DFT results

| Compound | Symmetry | Case | Functional | Remark | Ionisation energy [eV] |
|---|---|---|---|---|---|
| Ga3Al2P4As | R3m | (11-20) surface, 5.9 Å film | r2SCAN+D3(BJ)-ATM | - | 5.71 |
| orthorhombic LaAsTe(010) | Pnma, no. 62 | 4.1 Å thick layer | r²SCAN | - | 5.18 |
| BSbO4 | I-4 | (100) surface, 4.8 Å film | PBEsol | - | 6.34 |
| Ga3TeSeS | - | sheet | rSCAN | - | 6.00 |
| monoclinic In$_{3}$Ga$_{3}$S$_{2}$Se$_{4}$ | Cm, no. 8 | 2D sheet, 1 layer thick | PBEsol+D3(BJ) | doubtful | 5.81 |
| Sn$_{2}$SeS$_{3}$ | - | 2D sheet | PBE | - | 6.52 |
| Sb8Se6Te5S | - | sheet | LDA | doubtful | 4.67 |
| monoclinic InGaPAs(010) | Cm, no. 8 | 4.1 Å thick layer | HSE06@PBE | - | 5.67 |
| 4H-silicon carbide(10$\bar{1}$0) | P6$_{3}$mc, no. 186 | H-terminated 5.3 Å slab | PBE | - | 5.11 |
| trigonal PtS$_{2}$ (platinum disulfide) | P$\bar{3}$m1, no. 164 | 2D sheet, 1 layer thick | HSE06 | - | 7.04 |
| rhombohedral Al$_{5}$N$_{2}$P$_{2}$As(11$\bar{2}$0) | R3m, no. 160 | 7.1 Å thick layer | r²SCAN | - | 5.46 |
| NaBH4 | P42/nmc | (001) surface, 5.8 Å film | LDA | - | 6.88 |
| rhombohedral InAlPAs(11$\bar{2}$0) | R3m, no. 160 | 8.1 Å thick layer | HSE06 | - | 5.77 |
| rhombohedral MoSeTe | R3m, no. 160 | 2D sheet, 3-layer slab | MS2 | doubtful | 5.63 |
| HfZrSe4 | I-4m2 | (100) surface, 5.3 Å film | HSE06 | - | 6.37 |
| rhombohedral GeBiSbSe$_{4}$ | R3m, no. 160 | 2D sheet, 1 layer thick | rev-vdW-DF2 | doubtful | 5.12 |